Computed values

N on O's site in amorphous InGaZnO4, at an O site originally bonded to Ga at 1.93 Å, Zn at 1.95 Å, Ga at 1.97 Å
functional: HISS
remark: a learned potential made the glass; not checked against measurements, and a related check on crystals missed; a single hole may be bound too weakly; one site in one model; includes a lasting rearrangement of the glass
transition level below conduction band (+1/0): 1.36 eV
transition level above valence band (+1/0): 2.19 eV